Computed values

When As_In at the inversion domain boundary with the IDB* structure on the (10-10) plane in InN (P6_3mc) (defect charge of 0) is calculated with PBEsol on r2SCAN geometries (remark: not checked against measurements), the ΔE_seg (site adjacent to the fault plane, nearest position, negative = segregation favored) is 0.020 eV and the ΔE_seg (most favorable site near the fault, negative = segregation favored) is -0.205 eV.

When substitutional B on the Si site at the (111) extrinsic stacking fault in Si (Fd-3m) (net charge 0, dopant plus its carrier, as at high doping levels) is calculated with HSE06 on r2SCAN geometries (VASP) (remark: not checked against measurements; the cell has little or no gap), the ΔE_seg (site adjacent to the fault plane, nearest position, negative = segregation favored) is -0.049 eV.

We ran PBEsol on r2SCAN geometries on As solute atom at an Rh lattice site, coherent TB on (111), in Rh (Fm-3m) (remark: not checked against measurements) and found that its ΔE_seg (site adjacent to the fault plane, nearest position, negative = segregation favored) is -0.074 eV.

We ran r2SCAN meta-GGA on rhenium on a ruthenium site at an I2-type (0001) stacking fault in Ru (P6_3/mmc) (remark: not checked against measurements; the reference site may not be converged) and found that its ΔE_seg (site adjacent to the fault plane, nearest position, negative = segregation favored) is 0.024 eV and its ΔE_seg (most favorable site near the fault, negative = segregation favored) is -0.022 eV.